Computed values

r2SCAN predicts that CaZrTeO6 in P312 has a distance to the next valence band of 0.00 eV.
r2SCAN+rVV10 predicts that NaPbBiBr6 in #163 has an electrons per atom (filled shells, Br 4p) of 5.4 and a band centre from the valence band top (filled shells, Br 4p) of -1.57 eV.
r2SCAN gives Heusler Ni2MnGe in Fm-3m a mean Bader basin volume (Ni) of 11.8 Å³, a mean Bader basin volume (Mn) of 10.2 Å³ and a mean Bader basin volume (Ge) of 14.1 Å³.
r2SCAN gives TaFeRuIr in #47 a colour CIELAB (L*) of 79, a colour CIELAB (a*) of -1, a colour CIELAB (b*) of -3 and a colour CIELAB (C*) of 3.
HSE06 gives K4CdPd3O8 in #12 a calculated band gap of 1.9 eV.
r2SCAN+rVV10 predicts that Ba2N2Te in #12 has a formation energy of -1.2 eV/atom.
r2SCAN+rVV10 predicts that C4H6F4O2 in #14 has an energy above hull of 243 meV/atom, a cohesive energy of 4.33 eV/atom and a density of 2.00 g/cm³.
r2SCAN gives SrSnS2F in #129 an electrons per atom (filled shells, Sn 5s) of 1.5, a band centre from the Fermi level (filled shells, Sn 5s) of -6.65 eV, an electrons per atom (filled shells, Sn 5p) of 1.4, a band centre from the Fermi level (filled shells, Sn 5p) of -3.55 eV, an electrons per atom (filled shells, S 3p) of 4.8 and a band centre from the Fermi level (filled shells, S 3p) of -2.52 eV.
r2SCAN gives SrPd2InSn in #129 a nearest neighbours (Pd–Sn) of 2.64 Å, a nearest neighbours (Pd–In) of 2.74 Å and a nearest neighbours (Sr–Pd) of 3.49 Å.
r2SCAN predicts that PrNiGe in #62 has a nearest neighbours (Ni–Ge) of 2.51 Å and a nearest neighbours (Pr–Ni) of 2.97 Å.
r2SCAN+U predicts that Sc2V2O7 in #227 has a quadrupole coupling size (V) of 5.82 MHz and a highest NQR line (V) of 1.25 MHz.
r2SCAN predicts that Y2ScZn3 in #164 has a permittivity at 633 nm (ε1) of 4.1 and a permittivity at 633 nm (ε2) of 17.
r2SCAN+U predicts that CeVO3 in #14 has an electron mass (at 14° from [101]) of 8.2 m_e, an electron mass (at 22° from c) of 13 m_e and an electron mass (along b) of 15 m_e.
r2SCAN predicts that Co3B in #63 has an elastic constant (C44) of 76.9 GPa, an elastic constant (C55) of 178 GPa and an elastic constant (C66) of 147 GPa.
r2SCAN predicts that Sc2SnAs in #63 has a mean Bader basin volume (Sc) of 12.1 Å³, a mean Bader basin volume (Sn) of 32.2 Å³ and a mean Bader basin volume (As) of 32.8 Å³.
r2SCAN predicts that LaYRh2Ga2 in P-3m1 has a mean Bader basin volume (La) of 22.6 Å³, a mean Bader basin volume (Y) of 14.9 Å³, a mean Bader basin volume (Rh) of 25.4 Å³ and a mean Bader basin volume (Ga) of 18.7 Å³.
r2SCAN predicts that Ra2CaOsO6 in Fm-3m has a sizes of spin moments (with spin-orbit coupling, Os) of 0.82 μB.
HSE06 predicts that Fr2MnBr4 in #11 has a calculated least direct gap of 4.66 eV and a calculated band gap with spin-orbit coupling of 4.59 eV.
r2SCAN gives Mg4Pd2Ga5 in #10 a volume of 17 Å³/atom.
r2SCAN gives Ti2Pt4Zn3 in #12 a formation energy of -0.8 eV/atom.
r2SCAN+rVV10 predicts that Rb2BeCl4 in #11 has an electrons per atom (filled shells, Rb 4p) of 6.0, a band centre from the valence band top (filled shells, Rb 4p) of -8.38 eV, an electrons per atom (filled shells, Cl 3p) of 5.6 and a band centre from the valence band top (filled shells, Cl 3p) of -1.10 eV.
r2SCAN+rVV10 predicts that KLiPbSe2 in C2/m has a hole density of states mass of 4.5 m_e, an effective density of valence states at 300 K of 2.4e+20 per cm³ and a distance to the next valence band of 0.07 eV.
r2SCAN+rVV10 gives Mg2SnBi in #123 a colour CIELAB (L*) of 83, a colour CIELAB (a*) of 14, a colour CIELAB (b*) of -4 and a colour CIELAB (C*) of 15.
r2SCAN+rVV10 predicts that Tb6Br7 in #12 has a nearest neighbours (Tb–Br) of 2.81 Å.